Simulation summary

At the PBE0@PBE level, monoclinic ordered InGa$_{0.5}$Al$_{0.5}$O$_3$ in Cm, monoclinic (under biaxial strain of +1% in the (010) plane, other dimensions fixed) shows a computed band gap of 3.9 eV. According to HSE06, Cs2RbTl3I6 in C2/m has a computed band gap of 3.9 eV. At the GLLB-SC level, monoclinic C$_5$H$_4$Br$_2$OS$_2$ in C2/c, monoclinic (2 GPa) shows a computed band gap of 3.5 eV. According to PBEsol, Cu2AgInTiSe4 in P-42m has a computed band gap of 0.9 eV. According to SCAN, tetragonal HfCs$_2$Br$_5$I in I4mm, tetragonal has a computed band gap of 3.0 eV. According to HSE06, Pd5Ag in C2/m (+1% biaxial strain in the (001) plane) has a computed band gap of 0.0 eV. According to OFR2, hexagonal GaHf$_4$GeB$_2$ in P$\bar{6}$m2, hexagonal (keeping the Hf$_4$GaGeC$_2$ lattice) has a computed band gap of 0.0 eV. At the HISS level, tetragonal W$_4$Nb in I4/m, tetragonal shows a computed band gap of 0.0 eV. At the r²SCAN level, tetragonal GaCu$_4$Y$_5$ in P4/mmm, tetragonal (uniaxial [001] strain of +1.2%) shows a computed band gap of 0.0 eV. At the r²SCAN level, rhombohedral Pb$_3$Ge$_2$SSe$_4$ in R3m, rhombohedral shows a computed band gap of 0.7 eV. According to r²SCAN, TaIrCo4 in F-43m (+0.75% biaxial strain in the (001) plane) has a computed band gap of 0.0 eV. According to optB88-vdW, In4Al2Sb3As3 in P-4m2 (+2.4% biaxial strain in the (001) plane, other dimensions held) has a computed band gap of 0.0 eV.